MgZn7Se8 (#216), point defect Bi_Se, ordered-alloy host, Wyckoff position 16e, coordinated by 4 Zn atoms (mean bond length 2.47 Å) by r2SCAN with HSE06 band edges (remark: spin-orbit coupling matters here, and is left out; the host's gap may be too narrow; this method missed its lab check) => (+1/0) thermodynamic transition level above the valence band edge 0.80 eV, (+1/0) thermodynamic transition level below the conduction band edge 1.69 eV, (0/−1) thermodynamic transition level above the valence band edge 1.36 eV, (0/−1) thermodynamic transition level below the conduction band edge 1.14 eV
diffusion of the pair of substitutional Si and a vacancy on Al sites along the Σ3 (112)[1-10] symmetric tilt grain boundary in L12 Al3Sc by RPBE (remark: not checked against measurements) => ΔEm ([1-10]) 1.22 eV, ΔEm ([11-1]) 1.40 eV, migration barrier along the easiest direction, referenced to bulk 0.23 eV, migration barrier in the easiest direction minus the bulk's, plus the segregation energy -0.54 eV
sapphire (aluminum(III) oxide), point defect C_O, net charge +4, off-centre C in the optimised geometry, akin to an interstitial with an adjacent vacancy by PBEsol (partly with r2SCAN force constants) + T-matrix (remark: not checked against measurements; the defect's scattering is probably a little low; a charged defect's resonance can depend on the cell's size) => lowest phonon resonance frequency (sharp or broad resonance) in the scattering phase shifts 4.6 THz
SnF4(001), reaction SnBr4* → Sn vacancy + SnBr4(g) at a top Sn atom (originally bonded to 6 F), 1.65 nm² supercell by HSE06-D3(BJ)//r2SCAN+rVV10 (remark: not checked against measurements; a state may be metastable) => etch product desorption energy 1.72 eV
a-InGaO (In:Ga = 1:5), Ga atom (bonded to 4 O; 3.68 Å from the defect) at an O vacancy (charge +2; the missing O was bonded to 1 In and 2 Ga; nearest metals Ga at 2.4 Å, Ga at 2.6 Å, In at 2.6 Å, In at 3.0 Å and Ga at 3.1 Å) by HSE06 on r2SCAN geometries (remark: such values missed their lab check; a learned potential made the glass; includes a lasting rearrangement of the glass; the sign means little, as η is near 1) => C_Q (e²qQ/h) of ⁷¹Ga -29.0 MHz
single F atom inserted into amorphous TiN, in one cell, at the highest saddle of the easiest endless path, with nearby atoms Ti 2.03, Ti 2.03, Ti 2.09, N 2.23 Å away, without zero-point energy by PBEsol on rescaled r2SCAN geometries (remark: not checked against measurements; the glass itself settled at a site, which makes this unsure; a most stable site has a host atom moved to another place, and a lower one may have been missed; for H in metallic glasses such barriers are mostly above the measured ones; a learned potential made the glass) => activation energy for diffusion 3.23 eV
a-GaZnO (Ga:Zn = 1:1), O atom (neighbours Ga at 1.87 Å (which has 4 O), Ga at 1.93 Å (3 O), Zn at 2.10 Å (4 O); 2.94 Å from the defect) at an O vacancy (charge 0; the missing O was bonded to 2 Ga and 1 Zn; nearest metals Ga at 1.2 Å, Ga at 1.6 Å, Zn at 2.1 Å, Zn at 2.8 Å and Ga at 3.2 Å) by HSE06 on r2SCAN geometries (remark: such values missed their lab check; a learned potential made the glass) => oxygen-17 quadrupolar coupling C_Q 4.11 MHz, quadrupolar asymmetry 0.70
reaction Ru(PhEt)(chd)* → Ru(PhEt)* + chd* on Ru(0001) precovered with 3.8 NH per nm², 1.59 nm² cell, PhEt: ethylbenzene, chd: 1,3-cyclohexadiene by harmonic transition-state theory on optB88-vdW//rev-vdW-DF2 (remark: the same calculation in rev-vdW-DF2 missed its lab check on clean surfaces' barriers; the path may rise further; only an estimate, as no saddle converged; may be too fast, as any rise to the separated fragments isn't counted) => log10 k_fwd (s⁻¹) at 200 °C -5.7, log10 k_fwd (s⁻¹) at 300 °C -2.7, log10 k_fwd (s⁻¹) at 400 °C -0.6, log10 of the reactive uptake coefficient at 300 °C, excluding site blocking by the layer -9.7
a Ge dangling bond (backed by three Ge) near the interface of GeO2 on Ge(110), 0.9 Å into the Ge from interface 1 by TASK (remark: one site in one model; the same calculation in HSE06 failed its lab check on Si and SiC) => disproportionation energy U_eff for 2 D^q → D^(q+1) + D^(q−1), q = 0 0.47 eV
3C-SiC:Pb (F-43m, 1.56% of Si sites, [Pb] = 7.6×10²⁰ cm⁻³), regularly spaced neutral dopants, constrained to the pristine r2SCAN cell, no SO coupling by HSE06 on r2SCAN geometries (remark: not checked against measurements) => VBM shift upon doping, with host-core alignment 0.043 eV, valence-band-edge spectral weight after doping 86 %, lead character of the valence band edge 3.7 %, CBM energy of the doped crystal relative to the pristine CBM, after alignment at the host cores 0.027 eV, spectral weight retained by the conduction band edge 98 %, Pb share of the CB edge 1.5 %
H_i near the SiO2/GaN(1-100) interface, d = 3.3 Å from interface 1 into a-SiO2, bonding: 1 O (q = +1), 1 Si (q = -1) by TASK (remark: one site in one model; one charge is only metastable; its depth differs with its charge; the same calculation in HSE06 missed its lab check) => +1/0 trap level above the GaN valence band edge 4.51 eV
pre-reaction complex of the gas-phase protolysis ReCl5 + CH3OH → Re(CH3O)Cl4 + HCl, triplet electronic state by PW6B95-D3(BJ)//ωB97X-D3(BJ) (ωB97X-V for some structures) (remark: not checked against measurements; strong spin-orbit coupling is left out) => enthalpy at 298 K with respect to the infinitely separated reactants -66.5 kJ/mol
wurtzite GaN doped with 33.3% Lu on the cation sites, (0001) film with εxx = εyy = +1% in the film plane, one Ga32Lu16N48 SQS supercell, all dipoles reversed together via the layered hexagonal structure by DFT (LDA) (remark: the same calculation in r2SCAN+rVV10 missed its lab check; real films switch at far lower fields) => ideal coercive field from the steepest point of the switching energy profile, forward 24.4 MV/cm, Ec,int from the path's maximum slope, backward direction 24.4 MV/cm
aluminium arsenide (AlAs) (#216), H interstitial at the As-core 90° Shockley partial dislocation, Burgers vector 1/6⟨112⟩, line along ⟨110⟩, glide plane (111), core structure: glide set, with the double-period reconstruction, one defect per 16.1 Å of line by HSE06 on r2SCAN geometries (remark: not checked against measurements; includes the potential of a charged line, which depends on the cell) => charge transition level ε(-1/-2) at the dislocation core, relative to the bulk VBM 1.33 eV
a shorted capacitor of polar (Pca21) Hf0.5Zr0.5O2 (001) between RuAl(110) electrodes, 8 cation planes thick, ordered alloy, CsCl-type RuAl strained to fit the film, abrupt single-domain model, polarization counted from cubic fluorite, with 1/2 N added for each outermost cation at its top interface, at the top electrode by TASK on r2SCAN+rVV10 geometries (remark: the same calculation in r2SCAN+rVV10 missed its lab check; includes any change in the interface's bonding) => n-type Schottky barrier for P away from the electrode relative to P toward it 0.40 eV
CCCHCCF adsorbed on the Al/Cu-terminated (101) surface of θ-CuAl2 by rev-vdW-DF2 => net Bader charge of the adsorbate -2.76 e, work-function difference between the surface with and without the adsorbate, one adsorbate per 1.41 nm² 0.11 eV, top harmonic vibrational frequency of the adsorbed species 3038 cm⁻¹
transition state of the gas-phase reaction RuCp2 + Si(NH2)(OSiH3)3 → Ru(NH2)Cp + Si(OSiH3)3(cyclo[CHCHCHCHCH]), singlet path, step 1 of 2; second reactant: a molecular model of an amino group on oxide; surface modeled: silicon oxynitride by ωB97X-D3(BJ) (remark: another of the model's groups binds in the highest saddle, which may lie too low) => r_Si–C (bond formed during the reaction) 2.19 Å, Mayer bond order (MBO) of the Si–C bond created during the reaction 0.54
gaseous Si(OMe)3(Me-amd)⁻, doublet, anion of: (N,N'-dimethylacetamidinato)trimethoxysilane by ωB97X-D3(BJ) (remark: the ion is at best metastable) => vibrational zero-point energy 7.043 eV
intact Si–Si bond near the interface between SiO2 and relaxed Si0.5Ge0.5(001), 0.7 Å into the Si0.5Ge0.5 from interface 2, total charge +1, reaction: Si-H-Si → Si-Si + H on a nearby anion by r2SCAN + transition-state theory with a kT/h prefactor (remark: one path at one site in one model; the products have a lower arrangement; not checked against measurements) => common logarithm of the zero-point-corrected back-reaction rate in s⁻¹ at 125 °C -1.5, common logarithm of the zero-point-corrected back-reaction rate in s⁻¹ at 400 °C 4.6
CH3N(CH3)CH2CH2NCH3 adspecies on the Al termination of NiAl(100) by rev-vdW-DF2 => net Bader charge of the adsorbate -1.10 e, work-function difference between the surface with and without the adsorbate, one adsorbate per 1.0 nm² -1.42 eV, top harmonic vibrational frequency of the adsorbed species 3014 cm⁻¹
Si• dangling bond, back-bonded to O, O and Ge, near the SiO2/Ge(001) interface, 1.1 Å into the amorphous SiO2 from interface 2, total charge 0, reaction: Si• + HCl → Si-Cl + H by r2SCAN+rVV10 (remark: one path at one site in one model; not checked against measurements) => EIS relative to neutral DB + HCl(g) 0.08 eV, ETS − E(DB⁰) − E(HCl, gas) 0.36 eV, E(separated products) − E(separated reactants) -0.06 eV
amorphous InGaZnO_x (In/Ga/Zn molar ratio 2/3/1), 12 non-hydroxyl O atoms (those within 4 Å of the defect) at interstitial H (charge +1; as a hydroxyl; nearest metals Ga at 2.4 Å, Ga at 2.5 Å, Ga at 3.2 Å, Ga at 3.2 Å and In at 3.5 Å) by DFT (r2SCAN) (remark: not checked against measurements; a learned potential made the glass; includes a lasting rearrangement of the glass; without the cell's charged background, about 0.2 eV higher per unit of positive charge) => mean initial-state O 1s core-level shift (CLS) in binding energy vs. the same atoms without the defect 0.12 eV
aqueous-phase [VO(H3SiO4)2(H2O)3]+, distorted octahedral, singlet, ligand bound by 2 O, protonated at O ×6; ligand, in any protonation state: silicate by B3LYP-D4/C-PCM with no outer waters => highest harmonic frequency 3816 cm⁻¹
Al2SbAs (P-4m2), Nb on Al's site, an ordered alloy by DD-RSH-CAM => zero-phonon line for electron capture in charge state +1 1.15 eV, structural relaxation energy after a defect of charge +1 captures an electron 0.14 eV, average phonon energy for electron capture in charge state +1 31 meV, lower limit on the Huang–Rhys factor for electron capture by a center of charge +1 4.4, classical activation energy for non-radiative electron capture by a centre of charge +1 1.87 eV, peak emission energy Eem for electron capture at charge +1 (if radiative) 1.01 eV
Ni at the Σ9 (111)/(-1-15)[1-10] asymmetric tilt grain boundary in fcc Cu, number of solute atoms per unit GB area = 1.0 nm⁻² by DFT (PBEsol) (remark: the same calculation in r2SCAN missed its lab check; a lower structure may exist; the solute's site lies off the boundary plane) => E_seg at the most stable site (reference: most stable site in bulk Cu, negative = bound) 0.00 eV
bare Cu2O(111), O atom (bonded to C, and to Cu of the surface; accepting an H bond from O) of intact adsorbed acetylacetone (enol), coverage 0.81 per nm² by r2SCAN on r2SCAN+rVV10 geometries (remark: another termination may be more stable; the surface is metastable, as it has a lower form; includes a rearrangement of the slab; less sure, as electrons probably drifted into a level that the hole pulls down) => Bader charge of O with the core hole (hole charge included) -0.74 e, Bader electrons gained by the adsorbate upon core-hole creation (overestimates the charge transfer) 0.22
IrO2 (P42/mnm), Sb on Ir's site, rich limits set by the pure elements or spontaneous vacancies, ignoring other compounds by PBEsol on r2SCAN geometries (remark: not checked against measurements) => dissolution energy of Sb from bulk Sb (Ir-rich) -1.04 eV, dissolution energy of Sb from bulk Sb (O-rich) -3.69 eV
a-InGaO (In:Ga = 1:1), O atom (bonded to 1 In and 3 Ga; 2.65 Å from the defect) at an O vacancy holding one H (charge -1; as H on metal; the missing O was bonded to 3 In and 1 Ga; nearest metals Ga at 1.9 Å, In at 2.4 Å, In at 2.6 Å, In at 2.7 Å and In at 3.1 Å) by DFT (r2SCAN) (remark: not checked against measurements; a learned potential made the glass; it may ionize in a larger cell; metals trap two of the electrons, and in HSE06 such forms are almost never as stable as charge +1; includes a lasting rearrangement of the glass; without the cell's charged background, about 0.2 eV higher per unit of positive charge; with the core hole its sign may differ) => initial-state ΔBE(O 1s) vs. the O mean in the defect-free film 0.47 eV, defect-induced initial-state shift in the O 1s binding energy of the same atom 0.04 eV
the aqueous cleavage of the Si-Si bond of Si(OH)3-SiH2F (a cluster model of silicon) by OH⁻, 3 further explicit waters, etchant at 1 mol/L, associative path by ωB97M-V/SMD//B3LYP-D4 (remark: this method missed its lab check) => largest free energy barrier at 25 °C measured from the reactants or any preceding minimum 45.0 kJ/mol, common logarithm of the transition-state theory (TST) rate per bond per second in 1 molar etchant at 25 °C 4.9, log10 k_Eyring (second order, per bond, k in L mol⁻¹ s⁻¹, dilute limit, 25 °C) 8.3
the reaction Ni(CH2CHCH2)Cp(g) + 2 SiH3Cl(g) → NiSi(s) + CpH(g) + CH3CHCH2(g) + SiCl2(g) + 2 H2(g) by CCSD(T) with measured sublimation enthalpies and rev-vdW-DF2's formation energy of the solid => enthalpy change of the reaction at 298 K -0.32 eV
clean GaAs (110) facet, reaction AsH3(g) → AsH2* + H* (dissociative adsorption; AsH2 goes to the Ga atom and H to the P atom) at two bonded surface atoms (bare Ga and bare P), 1.35 nm² supercell by r2SCAN+rVV10 (remark: this method missed its lab check on barriers; the saddle may be that of another motion) => Ea (relative to an intermediate) 1.02 eV, ΔETS with reactants at infinite separation as reference 0.23 eV, reverse reaction barrier measured from an intermediate 0.41 eV
indium monophosphide (InP), O_P–O_P complex, charge +1, spin 1/2, about Cs symmetry, nucleus: P with 4 In at 2.56 to 2.57 Å, 6.65 Å from the atom with the most spin, mean of 2 alike by PBEsol on HSE06 geometries (remark: this charge is never the stable one) => Voronoi atomic spin population ρ 0.013 electrons